| Formula | System | Functional | Remark | Average angle between the molecular tails and the surface normal [°] |
|---|---|---|---|---|
| pristine (110) face of NiAl | ordered monolayer of the amine C8H19N (R-NH2 → RNH2*, R = octyl), 3.46 molecules/nm², 2 per cell | rev-vdW-DF2 | this kind of calculation missed its lab check; such tilts were far too large | 55 |
| (0001) face of α-quartz (SiO2) carrying 9.7 geminal silanol groups per square nanometre | ordered monolayer of the aminosilane C15H36N2Si (O-H* + R-SiMe2(NMe2) → O-SiMe2R* + HNMe2, R = 11-aminoundecyl), 3.25 molecules/nm², 2 per cell | rev-vdW-DF2 | this kind of calculation missed its lab check; such tilts were far too large | 53.5 |
| pristine (100) face of TiN | ordered monolayer of the carboxylic acid C13H23F3O2 (R-COOH → RCOO* + ½ H2, R = 12,12,12-trifluorododecyl), 4.48 molecules/nm², 2 per cell | rev-vdW-DF2 | this kind of calculation missed its lab check; such tilts were far too large | 38 |